Relaxed structures from a DFT study of interstitial H near the interface of amorphous ZrO2 on amorphous Al2O3

They can include metastable forms and reference structures, such as a clean host or a free molecule. Learned potentials proposed many of the starting structures, and made any amorphous part.

A periodic cell (Al52HO158Zr40, charge +1), relaxed in HSE06:
251
Lattice="11 0 0 0 11 0 0 0 23.5601" pbc="T T T"
O 0.707 4.483 0.167
Zr 0.011 6.525 0.179
Al 3.231 7.095 0.18
Zr 1.077 9.439 0.417
Zr 4.622 2.199 0.454
O 9.598 3.056 0.544
O 7.138 7.256 0.456
O 2.288 0.121 0.551
O 3.723 5.377 0.58
Zr 8.103 1.765 0.822
O 10.095 8.258 1.062
Zr 8.041 8.901 1.066
Zr 4.482 9.943 1.119
O 1.654 7.524 1.276
O 8.585 10.92 1.377
O 4.367 7.718 1.489
O 7.39 4.979 1.6
O 0.863 1.935 1.697
O 6.312 9.778 1.779
Zr 5.312 5.727 1.941
O 4.317 1.009 2.005
O 4.974 3.605 2.018
O 10.21 5.833 2.106
Zr 0 3.804 2.192
O 0.72 9.809 2.38
O 6.923 1.565 2.556
O 3.277 9.82 2.727
Zr 2.067 0.571 2.779
O 1.581 4.314 3.139
Zr 10.614 8.051 3.08
O 8.492 8.929 3.116
Zr 2.974 7.883 3.314
Zr 8.266 5.325 3.405
O 3.916 6.082 3.416
O 6.637 6.684 3.38
Zr 7.423 10.764 3.481
Zr 5.181 2.328 3.611
O 9.477 3.6 3.579
O 1.225 7.099 3.928
O 3.29 1.556 4.123
O 9.079 0.733 4.164
O 6.939 3.903 4.21
O 9.375 6.935 4.385
O 0.983 0.713 4.472
O 6.048 9.545 4.462
O 4.425 3.851 4.723
Zr 2.687 4.921 4.663
Zr 7.456 7.936 4.87
Zr 8.356 2.487 5.014
O 10.859 8.951 4.977
O 6.515 1.397 5.096
O 3.467 8.348 5.186
Zr 10.387 10.832 5.519
O 8.436 9.704 5.62
O 1.82 3.36 5.69
O 7.517 5.968 5.695
Zr 2.335 1.373 5.982
Zr 5.848 4.721 5.998
Zr 10.918 7.14 6.071
O 1.616 5.906 6.161
Zr 4.795 9.44 6.168
O 4.155 0.404 6.305
O 10.001 1.913 6.275
O 10.226 5.17 6.308
O 4.161 5.854 6.466
O 7.736 3.473 6.682
O 6.525 8.314 6.655
O 1.276 10.853 6.774
O 4.903 3.242 7.208
Zr 0.754 4.123 7.245
O 1.12 8.084 7.441
Zr 5.739 1.4 7.496
Zr 8.516 5.25 7.519
O 9.4 7.309 7.629
Zr 7.819 9.712 7.568
O 9.912 10.448 7.567
O 7.771 0.814 7.68
Zr 2.893 6.897 7.665
O 1.573 2.303 7.933
O 5.828 10.34 7.927
O 6.448 5.278 7.97
O 3.79 8.722 7.971
Zr 9.555 1.61 8.262
O 10.022 3.726 8.416
Zr 0.733 9.868 8.45
O 1.58 5.45 8.542
O 4.016 0.999 8.894
Zr 5.122 4.228 9.036
O 6.179 2.423 9.242
O 4.115 6.057 9.444
O 10.977 0.708 9.52
O 8.623 5.589 9.543
O 8.376 9.264 9.474
Zr 4.324 10.037 9.546
Zr 2.284 1.778 9.779
O 3.24 3.636 9.775
O 2.2 10.426 9.787
Zr 9.467 7.451 9.908
O 0.066 8.707 10.034
O 8.964 2.195 10.125
O 5.783 8.519 10.178
O 2.304 7.403 10.29
Zr 2.169 5.342 10.483
O 0.832 3.764 10.637
Zr 9.619 4.078 10.618
O 5.844 10.967 10.68
Zr 5.629 1.9 11.122
O 5.615 4.055 11.071
O 10.626 6.092 11.096
Zr 4.49 7.286 11.085
Zr 7.297 9.63 11.183
O 3.669 9.126 11.44
Zr 10.195 0.875 11.461
O 3.722 1.588 11.455
Zr 1.568 8.959 11.548
O 8.459 7.87 11.589
O 1.303 1.464 11.723
O 8.232 0.35 11.92
O 8.262 4.486 12.138
O 3.268 5.94 12.207
O 6.182 6.581 12.2
O 10.194 2.751 12.259
Al 0.894 3.201 12.349
Al 6.541 4.852 12.275
O 10.969 10.131 12.279
Al 2.734 1.243 12.904
O 6.474 2.113 12.94
Al 10.783 6.311 12.86
O 1.147 7.488 13.001
Al 7.564 7.369 13.112
O 0.696 4.817 13.201
O 6.974 9.118 13.155
O 2.122 10.491 13.399
Al 8.115 1.346 13.51
O 2.227 2.929 13.513
O 9.117 6.344 13.691
O 9.818 0.755 13.843
Al 2.76 6.633 13.797
O 4.221 0.69 13.87
O 6.635 4.657 14.04
Al 0.325 10.688 14.04
Al 8.421 4.578 14.124
O 3.569 8.222 14.147
Al 5.632 1.547 14.414
O 8.653 2.843 14.438
Al 3.574 10.042 14.444
O 7.032 0.471 14.711
O 4.393 5.902 14.678
Al 1.524 4.136 14.8
Al 6.865 9.697 14.832
O 6.783 7.359 14.909
O 0.861 1.229 15.019
Al 10.224 2.142 15.066
O 1.945 5.886 15.236
Al 4.918 7.566 15.191
Al 5.413 4.645 15.296
O 10.832 9.667 15.403
O 5.237 2.852 15.548
O 10.838 3.853 15.476
O 5.191 9.529 15.451
O 8.241 9.19 15.821
O 8.438 5.227 15.97
O 3.039 10.787 15.985
Al 2.216 1.391 16.111
O 2.425 3.251 16.095
Al 8.216 7.322 16.078
O 9.992 7.1 16.391
O 9.635 1.233 16.478
Al 9.34 10.432 16.518
Al 10.25 5.201 16.601
Al 0.067 8.476 16.691
O 4.327 7.408 16.86
Al 2.267 6.302 16.974
O 5.846 4.883 17.065
Al 4.375 10.323 17.167
Al 5.493 2.455 17.314
O 5.251 0.788 17.418
O 1.643 7.97 17.379
O 7.245 2.861 17.527
Al 7.639 4.668 17.498
O 0.73 5.526 17.525
Al 8.501 1.66 17.726
O 7.365 7.153 17.673
O 2.358 1.628 17.818
O 10.341 9.703 17.815
O 8.027 10.98 17.798
Al 2.486 3.468 17.891
O 3.189 5.212 18.032
Al 5.626 7.631 18.006
O 9.6 4.383 18.112
O 5.562 9.366 18.212
O 3.023 10.138 18.498
O 4.34 3.168 18.567
Al 4.874 4.98 18.623
Al 2.149 8.694 18.928
Al 6.948 10.2 18.902
O 1.186 3.596 19.139
Al 2.473 0.638 19.236
Al 0.132 5.087 19.206
O 7.62 5.104 19.245
O 9.106 2.049 19.305
O 5.299 6.573 19.354
Al 8.041 6.927 19.439
Al 10.632 10.381 19.42
O 0.734 0.711 19.673
O 9.777 6.793 19.67
O 7.731 8.817 19.689
Al 8.81 3.819 19.765
O 0.669 9.02 19.865
O 1.142 6.241 20.174
O 3.042 7.928 20.215
O 6.694 0.395 20.266
O 2.686 1.937 20.44
Al 0.903 2.388 20.401
O 5.309 4.397 20.433
Al 3.936 3.167 20.547
Al 0.029 7.55 20.616
O 9.419 10.79 20.594
Al 8.248 1.278 20.704
O 10.281 4.142 20.741
O 7.803 3.027 21.032
Al 2.692 6.272 21.031
O 3.645 10.607 21.016
O 7.269 6.93 21.141
Al 5.733 6.035 21.15
O 2.958 4.476 21.354
Al 7.274 8.656 21.389
Al 5.357 0.247 21.497
Al 4.007 8.706 21.497
O 5.032 2.161 21.566
O 5.668 9.343 21.588
H 3.071 0.015 21.674
Al 6.343 3.424 21.832
O 4.336 6.897 21.941
O 0.431 2.384 22.134
O 0.061 8.027 22.325
Al 9.479 10.638 22.35
O 8.41 1.017 22.484
Al 10.316 3.819 22.588
O 6.385 5.037 22.563
O 8.374 9.29 22.597
O 1.946 6.313 22.68
O 9.396 5.457 22.95
Al 2.475 4.509 23.13
O 3.142 8.874 23.107
O 0.027 10.925 23.087
O 5.095 0.287 23.252
O 2.759 2.737 23.448
Al 1.227 1.52 23.533
O 6.534 2.665 23.492
Al 7.72 5.679 23.525

A periodic cell (Al52HO158Zr40, net moment 1 μB), relaxed in HSE06:
251
Lattice="11 0 0 0 11 0 0 0 23.5601" pbc="T T T"
Al 7.736 5.689 0.015
Al 3.262 7.145 0.034
O 0.657 4.483 0.13
Zr 0.016 6.536 0.167
Zr 4.564 2.225 0.309
Zr 1.107 9.442 0.399
O 9.58 3.079 0.523
O 3.718 5.328 0.451
O 2.28 0.129 0.59
O 7.089 7.226 0.586
Zr 8.106 1.78 0.81
Zr 4.479 9.991 1.023
O 10.106 8.26 1.068
Zr 8.058 8.893 1.062
O 1.701 7.521 1.212
O 4.374 7.711 1.383
O 8.552 10.916 1.429
O 0.817 1.91 1.682
O 7.479 4.993 1.659
O 6.3 9.776 1.732
O 4.367 1.077 2.004
O 5.022 3.769 2.014
Zr 5.458 5.864 2.018
O 10.241 5.839 2.128
Zr 10.997 3.782 2.167
O 0.79 9.744 2.395
O 6.998 1.64 2.626
O 3.339 9.859 2.676
Zr 2.108 0.593 2.763
O 1.602 4.301 3.079
Zr 10.645 8.032 3.088
O 8.487 8.919 3.121
Zr 2.961 7.93 3.227
O 3.921 6.153 3.369
O 6.653 6.683 3.435
Zr 7.396 10.773 3.376
Zr 5.166 2.433 3.515
Zr 8.339 5.315 3.462
O 9.495 3.571 3.585
O 1.271 7.046 3.866
O 3.271 1.63 4.103
O 6.968 3.942 4.24
O 9.001 0.64 4.275
O 9.411 6.945 4.415
O 0.99 0.694 4.461
O 6.128 9.6 4.498
Zr 2.66 4.987 4.601
O 4.413 3.94 4.697
Zr 7.497 7.964 4.93
Zr 8.315 2.458 5.034
O 10.95 8.938 4.968
O 3.482 8.425 5.098
O 6.429 1.512 5.191
Zr 10.42 10.802 5.551
O 1.819 3.408 5.655
O 7.544 5.986 5.731
O 8.582 9.517 5.752
Zr 2.325 1.408 5.953
Zr 5.838 4.752 5.996
Zr 10.907 7.155 6.116
O 1.621 5.942 6.161
Zr 4.779 9.46 6.154
O 4.126 0.417 6.295
O 10.029 1.92 6.267
O 10.229 5.172 6.302
O 4.184 5.927 6.467
O 7.762 3.467 6.706
O 6.503 8.337 6.678
O 1.281 10.874 6.787
O 4.887 3.279 7.194
Zr 0.768 4.137 7.226
Zr 5.749 1.431 7.41
Zr 8.526 5.232 7.541
O 1.131 8.106 7.463
O 7.79 0.821 7.623
Zr 7.811 9.728 7.606
O 9.933 10.479 7.617
Zr 2.9 6.905 7.683
O 9.451 7.265 7.691
O 1.598 2.331 7.91
O 5.82 10.386 7.923
O 6.456 5.285 7.974
O 3.785 8.746 7.955
Zr 9.574 1.619 8.245
O 10.044 3.732 8.424
O 1.578 5.46 8.543
Zr 0.756 9.883 8.471
O 4.004 1.013 8.907
Zr 5.128 4.231 9.029
O 6.178 2.422 9.209
O 4.117 6.065 9.441
O 0.03 0.756 9.523
O 8.38 9.249 9.483
Zr 4.33 10.056 9.538
O 8.619 5.571 9.569
Zr 2.276 1.784 9.778
O 3.243 3.647 9.768
O 2.212 10.427 9.81
Zr 9.487 7.432 9.923
O 0.072 8.714 10.049
O 8.966 2.18 10.115
O 5.781 8.517 10.171
O 2.313 7.405 10.303
Zr 2.173 5.332 10.483
Zr 9.624 4.057 10.622
O 0.85 3.746 10.652
O 5.85 10.961 10.688
Zr 5.618 1.898 11.09
O 5.62 4.048 11.06
O 10.643 6.073 11.103
Zr 4.486 7.292 11.091
Zr 7.296 9.616 11.192
Zr 10.213 0.862 11.459
O 3.713 1.616 11.458
O 3.678 9.13 11.451
O 8.464 7.857 11.596
Zr 1.575 8.948 11.573
O 1.306 1.452 11.746
O 8.252 0.326 11.916
O 8.262 4.465 12.137
O 3.267 5.918 12.201
O 6.184 6.57 12.195
O 10.195 2.737 12.253
Al 6.542 4.839 12.269
O 10.974 10.121 12.288
Al 0.899 3.184 12.369
Al 2.744 1.225 12.915
O 6.477 2.092 12.913
Al 10.788 6.281 12.873
O 1.148 7.46 13.015
Al 7.566 7.35 13.114
O 0.693 4.787 13.222
O 6.975 9.102 13.156
O 2.12 10.475 13.403
Al 8.118 1.332 13.498
O 2.217 2.893 13.556
O 9.117 6.318 13.686
O 4.25 0.646 13.824
O 9.828 0.751 13.843
Al 2.763 6.584 13.809
O 6.625 4.629 14.03
Al 8.412 4.555 14.125
O 3.561 8.189 14.136
Al 0.326 10.679 14.057
Al 5.632 1.531 14.392
O 8.646 2.821 14.435
Al 3.586 10.018 14.428
O 7.034 0.458 14.698
O 4.392 5.872 14.661
Al 1.514 4.072 14.848
Al 6.857 9.687 14.829
O 6.781 7.329 14.896
O 0.845 1.19 15.088
Al 10.213 2.117 15.085
Al 4.913 7.541 15.184
Al 5.41 4.621 15.296
O 1.955 5.814 15.251
O 5.186 9.497 15.427
O 10.807 9.637 15.388
O 5.225 2.824 15.543
O 10.814 3.825 15.486
O 8.223 9.175 15.827
O 3.057 10.787 15.949
O 8.411 5.202 15.96
Al 8.195 7.304 16.078
Al 2.18 1.325 16.225
O 2.37 3.179 16.181
O 9.966 7.072 16.379
O 9.616 1.223 16.497
Al 9.316 10.42 16.533
Al 10.21 5.171 16.607
Al 0.039 8.448 16.674
O 4.331 7.366 16.846
Al 2.214 6.219 16.994
O 5.828 4.873 17.059
Al 4.34 10.302 17.169
Al 5.48 2.422 17.319
O 1.603 7.895 17.333
O 5.263 0.75 17.429
O 7.225 2.845 17.529
Al 7.62 4.652 17.503
O 0.677 5.474 17.541
O 7.346 7.139 17.665
Al 8.489 1.656 17.751
O 10.339 9.691 17.804
O 8.016 10.973 17.798
O 2.447 1.529 17.935
Al 2.488 3.37 17.977
Al 5.61 7.622 17.995
O 9.527 4.363 18.107
O 3.154 5.167 18.079
O 5.544 9.349 18.187
O 2.958 10.047 18.377
O 4.377 3.162 18.591
Al 4.868 4.974 18.632
Al 2.111 8.636 18.866
Al 6.905 10.213 18.884
O 1.096 3.518 19.136
Al 0.083 5.031 19.222
O 7.559 5.103 19.249
O 9.072 2.056 19.337
Al 2.648 0.482 19.431
O 5.29 6.576 19.354
Al 7.991 6.934 19.443
Al 10.663 10.352 19.415
O 0.825 0.604 19.736
O 9.719 6.812 19.651
O 7.674 8.82 19.674
Al 8.738 3.825 19.793
O 0.652 8.957 19.831
O 1.093 6.215 20.154
O 3.018 7.894 20.159
O 6.689 0.376 20.265
Al 0.953 2.275 20.384
O 2.706 1.977 20.458
O 5.287 4.434 20.483
Al 3.95 3.18 20.572
Al 10.983 7.522 20.597
O 9.422 10.77 20.566
Al 8.21 1.276 20.728
O 10.181 4.239 20.747
O 3.711 10.604 20.729
Al 2.661 6.281 20.979
O 7.751 3.033 21.072
Al 5.708 6.074 21.165
O 7.245 6.957 21.16
O 2.895 4.488 21.279
Al 5.241 0.252 21.401
Al 7.231 8.691 21.376
Al 3.929 8.869 21.359
O 5.051 2.147 21.527
O 5.632 9.328 21.652
Al 6.289 3.456 21.902
O 4.284 6.91 21.933
O 0.362 2.383 22.082
O 0.035 8.023 22.305
Al 9.496 10.609 22.309
O 8.448 0.994 22.492
Al 10.265 3.831 22.546
O 6.388 5.095 22.614
O 1.92 6.295 22.645
O 8.367 9.273 22.597
Al 2.351 4.447 23.004
O 9.382 5.498 22.968
O 3.094 8.921 23.023
O 0.024 10.919 23.088
O 5.042 0.308 23.176
O 2.631 2.713 23.395
Al 1.187 1.496 23.495
O 6.565 2.633 23.51
H 4.438 4.854 23.501

A periodic cell (Al104HO316Zr80, charge +1), relaxed in HSE06:
501
Lattice="11 11 0 -11 11 0 0 0 23.5601" pbc="T T T"
Al 3.276 7.113 0.087
O 0.706 4.486 0.172
Zr 0.023 6.534 0.177
O 0.7 15.499 0.158
Zr 0.004 17.538 0.179
Al 3.233 18.111 0.182
O -3.839 7.285 0.436
Zr 1.099 9.45 0.398
Zr 4.616 13.219 0.435
Zr 1.074 20.448 0.42
O 7.095 7.225 0.51
Zr -6.377 13.214 0.456
O -1.405 14.075 0.524
O -1.398 3.056 0.556
O 3.734 5.388 0.553
O -8.716 11.131 0.557
O 2.288 11.134 0.587
O 3.716 16.393 0.588
Zr -2.895 12.783 0.807
Zr 8.109 12.768 0.83
Zr 4.467 9.963 1.05
O -0.9 8.269 1.062
Zr -2.94 8.921 1.065
Zr 8.02 8.881 1.061
Zr -6.515 9.954 1.121
O -0.916 19.263 1.068
O 1.656 7.538 1.26
O 1.651 18.537 1.287
O 4.366 7.737 1.432
O -2.42 10.942 1.39
O 8.563 10.915 1.415
O -6.633 7.733 1.492
O -3.601 5.009 1.606
O -3.6 15.96 1.599
O 0.862 1.941 1.708
O 6.297 9.781 1.747
O 0.853 12.938 1.678
O -4.685 9.787 1.777
Zr -5.688 5.73 1.945
Zr 5.324 5.76 1.905
O -6.682 12.024 2.007
O 4.335 12.039 1.998
O -6.021 14.622 2.01
O 4.979 14.633 2.023
O -0.788 5.837 2.11
O -0.788 16.841 2.113
Zr -0.003 3.815 2.197
Zr -0.004 14.798 2.175
O 0.743 9.802 2.387
O 0.722 20.811 2.387
O -4.077 12.587 2.548
O 6.947 12.591 2.594
O -7.716 9.834 2.733
O 3.303 9.835 2.692
Zr -8.932 11.579 2.785
Zr 2.069 11.571 2.767
O 1.583 4.322 3.139
Zr -0.369 8.059 3.076
O -2.504 8.947 3.118
O 8.482 8.92 3.113
O 1.579 15.307 3.125
Zr -0.377 19.041 3.08
Zr 2.97 7.9 3.252
Zr 2.973 18.895 3.309
Zr -2.731 5.337 3.413
O 3.919 6.104 3.38
O -4.362 6.697 3.383
O 6.644 6.679 3.381
Zr 7.421 10.757 3.426
Zr -2.733 16.327 3.397
O 3.916 17.096 3.42
Zr -3.583 10.784 3.462
O -1.53 3.597 3.581
Zr 5.17 13.346 3.61
Zr -5.817 13.354 3.608
O -1.522 14.595 3.571
O 1.238 7.095 3.914
O 1.238 18.078 3.925
O -7.709 12.572 4.126
O 3.287 12.56 4.121
O -1.93 11.731 4.178
O 9.044 11.702 4.213
O -4.053 14.911 4.22
O 6.937 14.921 4.214
O -1.619 6.948 4.386
O -1.617 17.938 4.393
O -4.942 9.566 4.468
O 6.078 9.576 4.467
O -10.017 11.716 4.479
O 0.977 11.717 4.469
Zr 2.689 4.957 4.648
Zr 2.666 15.938 4.647
O -6.572 14.882 4.715
O 4.41 14.872 4.719
Zr 7.462 7.94 4.88
Zr -3.538 7.95 4.869
O -0.123 8.956 4.977
Zr -2.642 13.493 5.019
Zr 8.339 13.485 5.018
O -0.108 19.949 4.97
O 3.478 8.38 5.129
O -4.488 12.413 5.093
O -7.533 8.365 5.183
O 6.465 12.459 5.157
Zr -0.611 10.832 5.525
Zr 10.395 10.818 5.534
O -2.541 9.686 5.642
O 1.834 3.38 5.683
O -3.478 5.979 5.695
O 8.489 9.626 5.667
O 1.815 14.371 5.686
O -3.48 16.978 5.714
Zr -8.664 12.386 5.982
Zr 2.325 12.381 5.973
Zr -5.152 15.736 6.002
Zr 5.842 15.735 5.993
Zr -0.08 7.15 6.073
Zr -0.086 18.141 6.08
O 1.62 5.921 6.163
Zr -6.204 9.449 6.167
Zr 4.783 9.445 6.151
O 1.615 16.912 6.168
O -0.987 1.923 6.272
O -0.771 5.179 6.304
O -6.845 11.414 6.306
O 4.137 11.407 6.312
O -0.994 12.918 6.281
O -0.774 16.168 6.311
O 4.166 5.878 6.465
O 4.167 16.875 6.472
O -3.252 3.482 6.684
O -4.478 8.322 6.654
O 6.506 8.322 6.654
O -3.26 14.474 6.691
O -9.717 10.858 6.783
O 1.271 10.859 6.777
Zr 0.757 4.128 7.234
O -6.097 14.25 7.206
O 4.903 14.258 7.204
Zr 0.759 15.127 7.25
O 1.121 8.09 7.448
O 1.123 19.09 7.445
Zr -2.481 5.254 7.517
Zr -5.26 12.405 7.493
Zr 5.747 12.412 7.458
Zr -2.481 16.247 7.53
O -1.593 7.31 7.639
Zr -3.18 9.714 7.575
Zr 7.813 9.71 7.577
O -1.086 10.457 7.581
O 9.922 10.457 7.584
Zr 2.891 6.898 7.679
O -3.227 11.817 7.677
O 7.78 11.813 7.652
Zr 2.897 17.902 7.669
O -1.584 18.294 7.651
O 1.584 2.311 7.927
O -5.172 10.346 7.93
O 5.825 10.357 7.925
O 1.576 13.31 7.935
O -4.547 5.288 7.964
O -7.21 8.729 7.976
O 3.784 8.729 7.957
O -4.551 16.279 7.98
Zr -1.438 1.612 8.252
Zr -1.441 12.611 8.267
O -0.972 3.728 8.414
O -0.969 14.727 8.427
O 1.579 5.445 8.542
Zr 0.736 9.875 8.454
O 1.579 16.46 8.548
Zr 0.744 20.869 8.458
O -6.983 12 8.898
O 4.017 12.009 8.911
Zr -5.878 15.226 9.038
Zr 5.133 15.233 9.031
O -4.821 13.422 9.242
O 6.185 13.424 9.228
O 4.113 6.054 9.441
O -0.001 0.723 9.518
O -2.377 5.585 9.545
O -2.623 9.26 9.479
O 8.379 9.257 9.477
Zr 4.325 10.045 9.535
O -0.011 11.719 9.528
O 4.121 17.063 9.451
Zr -6.671 10.039 9.553
O -2.375 16.585 9.555
O 3.24 3.632 9.784
O -8.792 10.425 9.797
O 2.202 10.43 9.79
Zr -8.721 12.773 9.779
Zr 2.283 12.785 9.787
O 3.248 14.643 9.759
Zr -1.529 7.447 9.907
Zr -1.523 18.444 9.917
O 0.067 8.709 10.038
O 0.074 19.705 10.042
O -2.035 2.186 10.117
O -2.034 13.191 10.131
O -5.215 8.517 10.189
O 5.78 8.517 10.168
O 2.307 7.402 10.282
O 2.312 18.402 10.312
Zr 2.164 5.336 10.484
Zr 2.185 16.335 10.485
O 0.832 3.749 10.633
Zr -1.382 4.068 10.612
Zr -1.374 15.075 10.627
O -5.145 10.968 10.681
O 5.837 10.961 10.692
O 0.855 14.759 10.656
O -0.367 6.083 11.088
Zr -6.509 7.286 11.101
Zr 4.486 7.289 11.08
Zr -5.374 12.899 11.125
Zr 5.622 12.898 11.105
O -5.385 15.051 11.074
O 5.621 15.054 11.065
O -0.369 17.082 11.111
Zr -3.697 9.627 11.19
Zr 7.293 9.622 11.183
O 3.667 9.127 11.436
Zr -0.8 0.862 11.455
O -7.324 9.128 11.453
Zr -0.796 11.877 11.471
O -7.278 12.574 11.459
O 3.713 12.627 11.463
O -2.536 7.863 11.592
Zr 1.566 8.958 11.553
O -2.539 18.865 11.592
Zr 1.574 19.948 11.567
O 1.303 1.451 11.727
O 1.305 12.465 11.742
O -2.759 11.344 11.93
O 8.24 11.338 11.913
O -2.735 4.477 12.136
O -2.738 15.48 12.136
O 3.267 5.934 12.197
O -4.814 6.572 12.208
O 6.182 6.582 12.194
O 3.272 16.925 12.217
O -0.809 2.736 12.252
Al 0.891 3.187 12.345
Al -4.456 4.841 12.277
O -0.026 10.131 12.287
O -0.801 13.759 12.259
Al -4.457 15.853 12.273
O -0.03 21.12 12.284
Al 0.901 14.201 12.375
Al -0.217 6.3 12.854
Al -8.266 12.23 12.908
Al 2.743 12.239 12.92
O -4.53 13.102 12.943
O 6.481 13.109 12.923
Al -0.209 17.295 12.877
O 1.146 7.478 12.993
O 1.152 18.474 13.021
Al -3.431 7.36 13.116
Al -3.435 18.362 13.115
O 0.69 4.803 13.191
O -4.02 9.111 13.161
O 6.978 9.113 13.154
O 0.702 15.806 13.236
O -8.876 10.473 13.4
O 2.12 10.498 13.412
O 2.227 2.92 13.507
Al -2.882 12.346 13.515
Al 8.117 12.339 13.501
O 2.215 13.904 13.563
O -1.88 6.331 13.688
O -1.88 17.334 13.693
Al 2.766 6.623 13.79
O 4.254 11.661 13.824
O 9.817 11.743 13.844
O -1.164 11.771 13.841
Al 2.762 17.599 13.82
O -6.787 11.684 13.887
O -4.366 4.638 14.041
O -4.363 15.658 14.036
Al 0.322 21.675 14.044
Al -2.577 4.566 14.124
O 3.564 8.217 14.132
Al 0.33 10.693 14.059
Al -2.58 15.575 14.132
O -7.432 8.199 14.157
O -2.346 2.83 14.435
Al 3.589 10.041 14.434
Al -5.37 12.539 14.424
Al 5.636 12.541 14.396
O -2.347 13.841 14.442
Al -7.428 10.022 14.452
O 4.396 5.899 14.659
O -3.963 11.465 14.712
O 7.035 11.468 14.705
O 4.397 16.883 14.687
Al 1.523 4.12 14.791
Al -4.138 9.692 14.836
Al 6.865 9.694 14.829
O -4.214 7.347 14.911
O 6.785 7.347 14.903
Al 1.523 15.096 14.86
O 0.863 1.218 15.014
Al -0.778 2.127 15.067
O 0.845 12.204 15.103
Al -0.779 13.137 15.09
O 1.948 5.864 15.217
Al -6.08 7.549 15.202
Al 4.917 7.566 15.18
Al -5.585 15.65 15.293
Al 5.419 15.627 15.306
O 1.959 16.846 15.274
O -5.811 9.52 15.449
O 5.192 9.51 15.432
O -0.194 9.653 15.392
O -0.166 20.656 15.409
O -0.163 3.839 15.467
O -5.758 13.86 15.54
O -0.174 14.846 15.505
O 5.23 13.827 15.556
O -2.773 9.188 15.84
O 8.239 9.183 15.818
O -2.563 5.209 15.968
O -7.975 10.762 15.989
O 3.07 10.809 15.96
O -2.573 16.227 15.975
O 2.427 3.237 16.085
Al -2.794 7.32 16.09
Al -8.782 12.376 16.106
Al -2.79 18.316 16.082
Al 2.183 12.342 16.235
O 2.382 14.196 16.185
O -1.023 7.09 16.395
O -1.012 18.095 16.391
Al -1.678 10.434 16.535
Al 9.334 10.418 16.528
O -1.397 12.232 16.486
O 9.636 12.22 16.484
Al -0.757 5.185 16.595
Al -0.764 16.201 16.622
Al 0.049 8.472 16.681
Al 0.068 19.465 16.7
O 4.316 7.379 16.841
O -6.658 7.403 16.872
Al 2.264 6.282 16.951
Al 2.244 17.263 17.018
O -5.165 15.876 17.068
O 5.856 15.893 17.061
Al -6.631 10.326 17.174
Al 4.344 10.311 17.181
O 1.616 7.931 17.337
Al 5.493 13.415 17.325
Al -5.512 13.469 17.309
O -5.766 11.802 17.37
O 1.644 18.954 17.392
Al -3.359 4.64 17.492
O 0.727 5.498 17.506
O 5.291 11.742 17.469
O 7.242 13.843 17.509
O -3.764 13.869 17.55
Al -3.37 15.686 17.515
O 0.702 16.526 17.562
O -3.636 7.162 17.683
Al 8.496 12.645 17.728
Al -2.511 12.666 17.746
O -3.649 18.146 17.671
O -0.65 9.718 17.811
O -2.984 10.984 17.816
O 8.025 10.966 17.804
O -8.652 12.622 17.811
O -0.66 20.692 17.821
Al 2.481 3.461 17.882
O 2.459 12.544 17.944
O 3.183 5.2 18.02
Al -5.369 7.644 18.017
Al 5.606 7.619 17.996
Al 2.52 14.386 17.977
O -1.403 4.355 18.106
O -1.433 15.396 18.123
O 3.181 16.187 18.081
O 5.537 9.344 18.19
O -5.438 9.382 18.226
O 2.969 10.066 18.398
O -7.986 10.146 18.509
Al 4.864 4.976 18.63
O -6.669 14.161 18.573
O 4.391 14.171 18.578
Al 4.891 15.985 18.626
Al 2.123 8.652 18.883
Al -4.04 10.189 18.928
Al 6.88 10.236 18.888
Al 2.144 19.698 18.935
O 1.186 3.586 19.128
O -3.383 5.085 19.235
Al 0.131 5.072 19.191
Al -8.559 11.646 19.234
O 1.147 14.554 19.155
Al 0.126 16.058 19.238
O -1.927 2.035 19.315
O -1.877 13.065 19.312
O -3.406 16.125 19.262
O -5.691 6.586 19.364
O 5.281 6.571 19.352
Al -2.969 6.908 19.443
Al -0.315 10.377 19.424
Al 2.667 11.501 19.448
Al -0.384 21.382 19.424
Al -2.997 17.959 19.46
O 0.703 0.727 19.668
O -1.234 6.747 19.665
O -3.265 8.803 19.705
O 7.648 8.842 19.694
O -1.265 17.87 19.683
Al -2.19 3.804 19.769
O 0.648 8.962 19.833
O 0.847 11.625 19.758
Al -2.213 14.84 19.774
O 0.673 20.037 19.877
O 1.133 6.216 20.167
O 3.02 7.912 20.182
O 1.118 17.251 20.186
O 3.041 18.936 20.222
O -4.298 11.395 20.275
O 6.663 11.41 20.278
Al 0.877 2.405 20.41
O -8.336 12.93 20.448
Al 0.983 13.304 20.398
O -5.713 15.405 20.442
O 5.328 15.423 20.444
O 2.736 13 20.467
Al -7.086 14.165 20.549
Al 0.014 7.518 20.607
O -1.561 10.799 20.57
O 9.401 10.776 20.601
Al 3.962 14.211 20.587
Al 0.008 18.569 20.621
O -0.701 4.101 20.734
Al -2.742 12.285 20.7
Al 8.217 12.266 20.723
O 3.713 10.624 20.767
O -0.777 15.233 20.754
Al 2.688 6.283 21.02
O -7.343 10.608 21.027
O -3.221 14.024 21.019
Al 2.677 17.293 21.035
O 7.822 14.036 21.066
Al -5.277 6.049 21.17
Al 5.698 6.06 21.162
O -3.725 6.918 21.152
O -3.766 17.957 21.164
O 2.939 4.475 21.35
Al -3.718 8.645 21.408
Al 7.215 8.69 21.398
Al 3.931 8.869 21.392
Al 5.238 11.268 21.45
O 2.971 15.519 21.367
Al -6.992 8.72 21.504
Al -5.637 11.253 21.503
O -5.324 9.344 21.597
O -5.981 13.163 21.563
O 5.043 13.219 21.611
O 5.629 9.353 21.697
H -7.923 11.03 21.669
Al -4.677 14.437 21.818
O 4.296 6.919 21.933
Al 6.364 14.442 21.865
O -6.665 6.92 21.958
O 0.429 13.402 22.107
O 0.429 2.38 22.15
O 0.037 8.014 22.309
Al -1.498 10.646 22.324
O 0.06 19.05 22.332
Al 9.472 10.62 22.352
O -2.565 12.025 22.477
O 8.412 12.006 22.503
Al -0.685 3.817 22.596
O -4.627 5.055 22.593
O -2.612 9.31 22.593
O 8.358 9.276 22.607
Al -0.681 14.839 22.566
O -4.631 16.045 22.565
O 1.932 6.315 22.67
O 1.941 17.338 22.688
O -1.601 5.452 22.945
O -1.612 16.486 22.965
Al 2.472 4.52 23.127
O -7.86 8.89 23.115
O 3.098 8.908 23.058
O 0.04 10.934 23.078
Al 2.469 15.531 23.134
O 0.012 21.924 23.101
O 5.056 11.333 23.229
O -5.898 11.298 23.257
Al 1.231 1.532 23.545
Al -3.271 5.697 23.529
Al 1.245 12.523 23.506
O -8.243 13.747 23.455
O -4.467 13.67 23.477
O 6.553 13.685 23.528
O 2.747 13.762 23.453
Al -3.289 16.674 23.525
